DFT results

1. NaCuBi₂O₂S₂ (P4̄m2, #115): r2SCAN+D3(BJ) density 7.421 g/cm³, mean distance to the nearest neighbour 2.418 Å, lattice constant a 3.938 Å, lattice constant c 8.667 Å, mean distance from the Na site to its 4 nearest neighbours 2.510 Å
2. InMnVCl₆ (P312, #149): PBEsol density 3.147 g/cm³, mean distance to the nearest neighbour 2.463 Å, lattice constant a 6.320 Å, lattice constant c 6.612 Å, mean distance from the Cl site to its 2 nearest neighbours 2.429 Å
3. ordered PbZnS₁.₅Te₀.₅ (Amm2, #38): HSE06 density 5.691 g/cm³, mean distance to the nearest neighbour 2.552 Å, lattice constant a 4.121 Å, lattice constant b 9.190 Å, lattice constant c 11.85 Å, mean distance from the Zn site to its 4 nearest neighbours 2.503 Å
4. Cs₃InBr₆ (Fm3̄m, #225): r²SCAN density 3.748 g/cm³, mean distance to the nearest neighbour 3.068 Å, lattice constant a 12.07 Å, mean distance from the In site to its 6 nearest neighbours 2.679 Å
5. ordered Ba₀.₅Sr₀.₅GaCl₅ (Imm2, #44): r²SCAN density 3.268 g/cm³, mean distance to the nearest neighbour 2.497 Å, lattice constant a 6.607 Å, lattice constant b 18.06 Å, lattice constant c 6.122 Å, mean distance from the Cl site to its first shell of neighbours 2.642 Å
6. YLuSi₂O₇ (C2, #5): r²SCAN density 5.089 g/cm³, mean distance to the nearest neighbour 1.737 Å, lattice constant a 6.829 Å, lattice constant b 8.915 Å, lattice constant c 4.733 Å, β of the conventional cell 101.9 °
7. SmMnGa (P4/nmm): PBEsol density 7.533 g/cm³, mean distance to the nearest neighbour 2.692 Å, lattice constant a 4.132 Å, lattice constant c 7.101 Å, mean distance from the Ga site to its 4 nearest neighbours 2.486 Å
8. ordered HfSTe₀.₅Se₀.₅ (Imm2, #44): r²SCAN density 6.630 g/cm³, mean distance to the nearest neighbour 2.620 Å, lattice constant a 7.603 Å, lattice constant b 7.745 Å, lattice constant c 10.68 Å, mean distance from the Hf site to its first shell of neighbours 2.882 Å
9. Ca₂BiI (Imma, #74): r²SCAN density 4.910 g/cm³, mean distance to the nearest neighbour 3.180 Å, lattice constant a 9.249 Å, lattice constant b 13.23 Å, lattice constant c 9.200 Å
10. MgCo₂O₃ (C2/m, #12): r²SCAN density 5.653 g/cm³, mean distance to the nearest neighbour 2.069 Å, lattice constant a 5.195 Å, lattice constant b 8.814 Å, lattice constant c 5.159 Å, β of the conventional cell 108.9 °
11. BaCuO2 (P4/nmm): r²SCAN density 6.550 g/cm³, mean distance to the nearest neighbour 2.195 Å, lattice constant a 3.890 Å, mean distance from the Cu site to its 5 nearest neighbours 2.049 Å
12. ordered SnSe₀.₂₅S₀.₇₅ (Pm, #6): r2SCAN+rVV10 density 5.412 g/cm³, mean distance to the nearest neighbour 2.648 Å
13. AlO₂ (P1̄, #2): r2SCAN+D3(BJ) density 2.921 g/cm³, mean distance to the nearest neighbour 1.711 Å, lattice constant a 3.179 Å, lattice constant b 4.113 Å, lattice constant c 5.511 Å, mean distance from the O site to its first shell of neighbours 1.769 Å
14. GaGeBi₂ (Fm3̄m, #225): r²SCAN density 9.269 g/cm³, mean distance to the nearest neighbour 3.194 Å, lattice constant a 7.377 Å, mean distance from the Ge site to its 8 nearest neighbours 3.194 Å
15. SnGeO₃ (P2₁/m, #11): HSE06+D3 density 5.321 g/cm³, mean distance to the nearest neighbour 1.816 Å, lattice constant a 6.744 Å, lattice constant b 3.099 Å, lattice constant c 7.166 Å, β of the conventional cell 94.04 °
16. ordered GaP₀.₅Sb₀.₅ (Pmc2₁, #26): HSE06 density 4.990 g/cm³, mean distance to the nearest neighbour 2.443 Å, lattice constant a 4.080 Å, lattice constant b 7.083 Å, lattice constant c 6.729 Å, mean distance from the Ga site to its 4 nearest neighbours 2.513 Å
17. Mg₄ScAlO₇ (P6₃/mmc, #194): r²SCAN density 3.195 g/cm³, mean distance to the nearest neighbour 1.941 Å, lattice constant a 3.248 Å, lattice constant c 32.00 Å, mean distance from the Mg site to its 4 nearest neighbours 1.965 Å
18. BeCu₂SiSe₄ (Amm2, #38): r²SCAN density 5.035 g/cm³, mean distance to the nearest neighbour 2.291 Å
19. LuCuAl₄Ge₂ (R3̄m, #166): PBEsol density 5.634 g/cm³, mean distance to the nearest neighbour 2.525 Å, lattice constant a 4.098 Å, lattice constant c 29.90 Å, mean distance from the Lu site to its 6 nearest neighbours 2.864 Å
20. ordered Si₀.₅Ge₀.₅ (I4̄, #82): r²SCAN density 3.919 g/cm³, mean distance to the nearest neighbour 2.385 Å, lattice constant a 8.771 Å, lattice constant c 5.547 Å, mean distance from the Ge site to its 4 nearest neighbours 2.420 Å
21. Rb₃TaSeTe₃ (R3m, #160): r²SCAN density 4.421 g/cm³, mean distance to the nearest neighbour 2.847 Å, lattice constant a 12.63 Å, lattice constant c 7.337 Å, mean distance from the Ta site to its 4 nearest neighbours 2.571 Å
22. ZrSeTe (P2₁/m, #11): r2SCAN+D3(BJ) density 5.736 g/cm³, mean distance to the nearest neighbour 2.752 Å
23. MgCu2SiSSe3 (P1), P1 order with 50% unlike pairs: HSE06 density 4.346 g/cm³, mean distance to the nearest neighbour 2.288 Å, lattice constant a 6.741 Å, lattice constant b 6.781 Å, lattice constant c 7.885 Å
24. Mn₂RuC₆As₆ (P3̄1m, #162): PBEsol (remark: not the ground state) density 4.092 g/cm³, mean distance to the nearest neighbour 1.879 Å, lattice constant a 7.244 Å, lattice constant c 6.542 Å, mean distance from the As site to its first shell of neighbours 1.746 Å
25. AuPbAs (P2₁3, #198): r²SCAN density 11.13 g/cm³, mean distance to the nearest neighbour 2.669 Å, lattice constant a 6.587 Å, mean distance from the Pb site to its 4 nearest neighbours 2.874 Å
26. Mg₂ZrSiO₆ (R3, #146): r²SCAN density 4.391 g/cm³, mean distance to the nearest neighbour 1.877 Å, lattice constant a 5.054 Å, lattice constant c 13.54 Å, mean distance from the Si site to its 6 nearest neighbours 1.818 Å
27. BaYO₆I (P312, #149): PBEsol density 4.993 g/cm³, mean distance to the nearest neighbour 2.026 Å, lattice constant a 5.612 Å, lattice constant c 5.477 Å, mean distance from the Y site to its 6 nearest neighbours 2.250 Å
28. PdPt₂Ni₄ (C2/m, #12): PBEsol density 13.91 g/cm³, mean distance to the nearest neighbour 2.478 Å, lattice constant a 8.651 Å, lattice constant b 2.660 Å, lattice constant c 7.600 Å, β of the conventional cell 93.70 °
29. Hf₂CrIr₂CuGa₂ (P4̄m2, #115): PBEsol density 13.77 g/cm³, mean distance to the nearest neighbour 2.687 Å, lattice constant a 4.397 Å, lattice constant c 6.212 Å, mean distance from the Hf site to its 8 nearest neighbours 2.692 Å
30. Ti₅Mo₄Al (P4/mmm, #123): r²SCAN density 6.807 g/cm³, mean distance to the nearest neighbour 2.714 Å, lattice constant a 3.199 Å, lattice constant c 15.50 Å, mean distance from the Mo site to its 8 nearest neighbours 2.728 Å
31. VNbO₅ (P4/nmm, #129): HSE06+D3 density 3.892 g/cm³, mean distance to the nearest neighbour 1.762 Å, lattice constant a 6.717 Å, lattice constant c 4.234 Å, mean distance from the Nb site to its 4 nearest neighbours 1.836 Å
32. Ti₃MoRu₃Co (P4mm, #99): PBEsol density 9.027 g/cm³, mean distance to the nearest neighbour 2.596 Å, lattice constant a 3.007 Å, lattice constant c 12.24 Å, mean distance from the Mo site to its 14 nearest neighbours 2.818 Å